At the HSE06 + one-dimensional multiphonon theory level, substitutional Li on the Zn site (LiZn) in InGaZnO$_{4}$ (P2/m) (with its cations ordered, net spin 2 μB at charge +1 and 1 μB at charge 0) (remark: the carrier changes its orbital on the way; from an extrapolated curve; other routes probably dominate; such values missed their lab check badly, and real capture can be far faster) shows an electron capture cross section by direct multiphonon emission at 300 K for the defect in charge state +1 of 1.9e-23 cm², an electron capture cross section by direct multiphonon emission at 450 K for the defect in charge state +1 of 2.8e-22 cm², a nonradiative electron capture coefficient at 300 K, direct multiphonon emission, for a center initially in charge state +1 of 4.4e-16 cm³/s and an activation energy of the electron capture cross-section near 300 K, charge state +1 of 0.16 eV.

According to r2SCAN, Cl segregant at the N-terminated Cu(111)/WC-type TaN(0001) coincidence interface (most stable site, one solute atom per 0.66 nm², matched at 4:3 surface cells, rotated by 30°, TaN strained by -0.6% and -0.6%) (remark: an idealized interface, with no sites tried inside the TaN) has a distance between the chlorine solute and its closest copper neighbor of 2.25 Å, a distance between the chlorine solute and its closest nitrogen neighbor of 2.71 Å, a Bader charge of the Cl solute of -0.57 e and a Cl solute Voronoi volume of 12.1 Å3.

According to r2SCAN, O at the coincidence interface of Mo(110) with Ti(0001) (one solute atom per 1.05 nm², matched at 15:14 surface cells, rotated by 0.4°, Ti strained by 1.4% and -0.6%) (remark: this method missed its lab check; an idealized interface, with no sites tried inside the Ti; the partner has distorted; a lower, rearranged form isn't counted; the host has moments that may be an artifact) has a free-surface minus interface segregation energy per solute atom (Rice-Wang, negative = embrittling), with the solute on the Ti fracture surface of -1.05 eV and a change in the Griffith work of interfacial separation due to the solute (solute on the Ti fracture surface) of -0.16 J m⁻².

At the ωB97M-V/SMD//B3LYP-D4 with 12 explicit outer waters plus a DLPNO-CCSD(T) correction found without them level, [ReO$_{3}$(OH)(H$_{2}$O)](aq) + H$_{4}$SiO$_{4}$ ⇌ [ReO$_{3}$(H$_{3}$SiO$_{4}$)(H$_{2}$O)$_{2}$](aq) (ligand, in any protonation state: silicate) (remark: not checked against measurements, and ωB97M-V/SMD's mean absolute error on binding constants is 1.8 log units; a species may have a lower form) shows a log K at 25 °C of -0.2.

According to ωB97M-V//ωB97X-D3(BJ), the gas-phase insertion AlF3 + SiF2 → Al(SiF3)F2 has a ΔH$_{r}$(T = 298 K) of -94.7 kJ/mol, a reaction Gibbs free energy (T = 100 °C, p = 1 bar) of -37.3 kJ/mol, a reaction Gibbs free energy (T = 200 °C, p = 1 bar) of -21.3 kJ/mol, a reaction Gibbs free energy (T = 300 °C, p = 1 bar) of -5.3 kJ/mol and a reaction Gibbs free energy (T = 400 °C, p = 1 bar) of 10.5 kJ/mol.

According to ωB97M-V//ωB97X-D3(BJ), the gas-phase reaction MoH2Cp2 + Si(OH)(NH2)3 → MoH2(OSi(NH2)3)Cp + CpH (second reactant: a molecular model of a silanol on nitride; surface modeled: silicon nitride) (remark: not checked against measurements) has a ΔH$_{r}$(T = 298 K) of 131.8 kJ/mol, a reaction Gibbs free energy (T = 100 °C, p = 1 bar) of 127.5 kJ/mol, a reaction Gibbs free energy (T = 200 °C, p = 1 bar) of 127.3 kJ/mol, a reaction Gibbs free energy (T = 300 °C, p = 1 bar) of 127.3 kJ/mol and a reaction Gibbs free energy (T = 400 °C, p = 1 bar) of 127.6 kJ/mol.

At the r2SCAN level, an O atom (bonded to 3 In; 3.95 Å from the defect) at an O vacancy (charge +2; the missing O was bonded to 3 In; nearest metals In at 2.1 Å, In at 2.1 Å, In at 2.3 Å, In at 3.5 Å and In at 3.6 Å) in amorphous In2O3 (remark: not checked against measurements; a learned potential made the glass; includes a lasting rearrangement of the glass; without the cell's charged background, about 0.2 eV higher per unit of positive charge; with the core hole its sign may differ) shows an O 1s binding energy shift in the initial-state approximation, relative to the O mean in the pristine film of -0.80 eV and an initial-state oxygen 1s core-electron binding energy minus that of the same atom without the defect of -0.49 eV.

According to r2SCAN+rVV10, H2 adsorbed on amorphous SiO2 with 4.1 OH per nm², carrying the product of O-H* + RuCpEt(CO)2 → O-Ru(C5H5)(CO)2* + C2H6 (1.45 nm² cell) (remark: not checked against measurements; one patch of a glass that a learned potential made; the precursor's own reaction is doubtful; the slab has a lower form) has an E$_{ads}$ of the molecule (negative = bound) of -0.10 eV.

At the r2SCAN+rVV10 level, C2H6 adsorbed on Mo(110), with half a layer of O in threefold hollows (2×1) (coverage 0.89 per nm², intact) shows a surface deformation energy of 0.00 eV, an E(adsorbate in adsorbed geometry) − E(relaxed free adsorbate) of 0.01 eV, an interaction energy of the deformed adsorbate and surface of -0.35 eV and an E$_{ads}$,nl (nonlocal dispersion part of the adsorption energy) of -0.23 eV.

At the r2SCAN+rVV10 level, H2 adsorbed on a-Al$_{2}$O$_{3}$ (OH coverage 7.2 nm⁻²) after O-H(surf) + Ru(PhEt)(Et-chd)(g) → O-Ru(PhEt)(Et-chd·H)(surf) (1.11 nm² cell) (remark: one patch of a glass that a learned potential made; the slab has a lower form) shows a shortest distance from the molecule's H to the surface's Al of 3.30 Å and a net charge of the adsorbed molecule by Bader charge analysis of 0.00 e.

At the r2SCAN ΔSCF on r2SCAN+rVV10 geometries level, a surface Hf atom (bonded to 3 O and 4 F, and to O of the adsorbate; 2.2 Å below the adsorbate-free surface's top heavy atom) beside intact adsorbed Mo(CO)6 on fluorinated monoclinic HfO$_{2}$($\bar{1}$11) surface (18.3 F/nm²) (coverage 0.76 per nm²) (remark: its lab check passed, but had no case like this; the surface is metastable, as it has a lower form; a bond of the surface opens; less sure for a transition metal in a compound) shows a Hf 4f7/2 initial-state shift vs. the substrate line of 0.82 eV.

According to r2SCAN+rVV10, the etch step (*Si)GeF3 + HF(g) → *SiH + GeF4(g) (HF breaking the last Ge-Si back bond) on (111) surface of silicon with every outermost atom terminated by a single hydrogen atom (1.15 nm² cell) has a Δμ$_{⊥}$ per cell (initial surface → TS, outward positive) of -0.04 e Å, a Hirshfeld (stockholder) charge of the reacting silicon atom in the activated complex of 0.03 e, a Hirshfeld (stockholder) charge of the reacting germanium atom in the activated complex of 0.59 e, a Hirshfeld (stockholder) charge of the reacting fluorine atom in the activated complex of -0.18 e, a Hirshfeld (stockholder) charge of the reacting hydrogen atom in the activated complex of 0.02 e and a post-reaction outward dipole of the simulation cell minus that of the pre-reaction surface (any gas-phase product excluded) of 0.58 e Å.

At the optB88-vdW//rev-vdW-DF2 level, PF3 adsorbed on Al/Rh-terminated RhAl(110) (remark: the same calculation in rev-vdW-DF2 missed its lab check) shows an E$_{ad}$ (negative = bound) of -1.70 eV and a formation energy referenced to gas-phase HF, PH$_{3}$ and H$_{2}$ of -3.24 eV.

At the PBEsol level, the band of the antisymmetric N-H stretch of weakly hydrogen-bonded NH2 bonded to Si (2 modes per cell) at the reacting site before the step N-H* + SiMe3Cl → N-SiMe3* + HCl on β-Si$_{3}$N$_{4}$(0001) functionalized with NH$_{2}$ at 6.0/nm² and NH at 6.0/nm² (1.5 nm² cell) shows an average length of the stretching bonds of 1.023 Å.

At the r2SCAN level, amorphous indium gallium zinc oxide (In:Ga:Zn = 2:2:1 in atomic ratio) with interstitial hydrogen (charge -1, with H bonded to Zn at 1.61 Å, In at 2.11 Å, and 2.42 Å from the nearest O) (remark: a learned potential made the glass; this method's wavenumbers just missed their lab check) shows a highest hydrogen mode frequency, harmonic of 1612 cm-1 and a Bader charge of H of -0.45 e.

At the ωB97M-V//PBE0-D3(BJ) level, the gas-phase reaction Sc(MeCp)3 → ScH(MeCp)2 + cyclo[C(CH2)CHCHCHCH] (remark: not checked against measurements) shows a ΔH$_{r}$(T = 298 K) of 227.3 kJ/mol.